1. ordered Hf<sub>1.5</sub>Zr<sub>0.5</sub>SiTe in P3m1: r2SCAN volume 22 Å³/atom
2. HfRhAgSn in F-43m: r2SCAN density of states within about 0.2 eV of the Fermi level 0.241 states/eV per atom, mean Fermi velocity 3.213 10⁵ m/s, elastic constant C11 149.5 GPa, elastic constant C12 160.8 GPa, elastic constant C44 62.15 GPa
3. In<sub>4</sub>NSb<sub>3</sub> in R3m, at 1.5 GPa: r2SCAN change in volume -2.911 %
4. LaNiRuIn<sub>2</sub> in P4/nmm: LAK density of states within about 0.2 eV of the Fermi level 0.438 states/eV per atom
5. Mn<sub>3</sub>Fe<sub>3</sub>PdNi in Cmcm, at 4.5 GPa: r2SCAN net magnetic moment 2.6 μB/atom
6. Mg<sub>3</sub>BN<sub>3</sub> in P4/mmm, +2% biaxial strain in the (001) plane: HSE06 strain normal to the (001) plane -0.712 %
7. BaLaNiAsO<sub>6</sub> in Cm: HSE06 theoretical band gap 3.6 eV
8. CdSn3S3Te in R3m: HSE06 theoretical band gap 1.2 eV
9. Pb<sub>3</sub>In<sub>2</sub>Zn<sub>2</sub>P<sub>4</sub> in P-3m1, on the lattice of Pb3Ag2Zn2P4: PBEsol density of states within about 0.4 eV of the Fermi level 0.237 states/eV per atom
10. K<sub>2</sub>BaMnV<sub>2</sub>O<sub>8</sub> in P-3m1, +1% biaxial strain in the (11-20) plane: PBEsol+U net magnetic moment 0.4 μB/atom
11. Ta<sub>2</sub>WGe<sub>2</sub> in P4/mbm, -3% biaxial strain in the (001) plane: HSE06 density of states within about 0.2 eV of the Fermi level 0.408 states/eV per atom
12. Mo2PtNiSi2 in F-43m: r2SCAN density 8.828 g/cm³, mean distance to the nearest neighbour 2.398 Å, lattice constant a 11.47 Å, mean distance from the Pt site to its 8 nearest neighbours 2.567 Å